orthorhombic Al2 La3 O9 Ti1 (#65), neutral aluminum vacancy defect, pure-element reservoirs, 30-atom supercell | r2SCAN+D3(BJ)-ATM (remark: doubtful: it includes the strain energy of another functional's geometry) | formation energy 6.3 eV
monoclinic ordered AlP₀.₈Sb₀.₂(010) slab (#8), 7.9 Å thick film | DFT-PBEsol | electron affinity 4.4 eV
Cr2NbMoN4 (P3m1), (11-20) surface, 4.2 Å film | DFT-PBEsol | density of states within about 0.2 eV of the Fermi level 0.758 states/eV per atom
tetragonal C1 Mn2 Sc2 Si2 (#139) | DFT-HSE06 (remark: doubtful: it includes the strain energy of another functional's geometry) | formation energy -0.5 eV per atom
Ca2Zn4Ga3Al (C222), Pb substituting for Ga (5-fold site), 1 in 9 | DFT-PBEsol | substitution energy 0.7 eV
HfPt2S6 (R-3) | evGW0@r2SCAN | calculated band gap 2.4 eV
Ti4SiC2 (Cmcm) | PBEsol+DMFT | calculated band gap 0.0 eV
Ba2Cu3BiO6 (P4/mmm), (101) surface, 7.3 Å film | DFT-PBEsol | density of states within about 0.2 eV of the Fermi level 0.517 states/eV per atom
monoclinic Cr1 Hf1 N4 Ti3 (#8) | DFT-PBEsol | formation energy -1.6 eV per atom
monoclinic Al1 Ga1 N4 Zn3 (#9), neutral nitrogen vacancy defect (site 1 of 4), calculated in a cell of 36 atoms | DFT-r2SCAN | mean outward shift of the defect site's first shell of neighbours -0.108 Å | largest shift of a host atom 0.297 Å
U2AsN2 (P-3m1) | OFR2 | net magnetic moment 0.6 μB per atom
monoclinic ordered Zr₀.₅Ti₀.₅Ge₂O₆ (#5), neutral interstitial lithium, calculated in a cell of 36 atoms | AM05 | net spin moment of the cell 1 μB | largest spin moment on one atom 0.706 μB